First-principles data

As_Si–Ti_Si in 4H-carborundum (4H polytype, charge 0, spin 1/2, on the hexagonal site of Si and the quasi-cubic site of Si, about Cs symmetry, nucleus: C with 3 Si at 1.83 to 1.84 Å and 1 Ti at 2.07 Å, 2.07 Å from the atom with the most spin) was studied in PBEsol on HSE06 geometries, where its A_iso(¹³C) equals -5.25 MHz, its b(¹³C) (where A∥ = a + 2b) equals 1.44 MHz and its site spin magnetisation (Voronoi-cell integration) equals 0.023 electrons.
A Zn_C center in carbon (C) (Fd3̄m, cubic) (charge -1, spin 1/2, about C3v symmetry, nucleus: C with 4 C at 1.53 to 1.55 Å, 5.28 Å from the atom with the most spin, mean of 3 alike) was studied in PBEsol on HSE06 geometries (remark: a mean over unlike nuclei or directions), where its A_iso(¹³C) equals 7.16 MHz, its b(¹³C) (where A∥ = a + 2b) equals 1.35 MHz and its site spin magnetisation (Voronoi-cell integration) equals 0.010 electrons.